Computed values

With r2SCANh, we obtain for La$_{16}$Ni$_{7}$VO$_{24}$F$_{16}$ (P$\bar{1}$, no. 2) an energy gap at the r²SCANh level of 1.61 eV.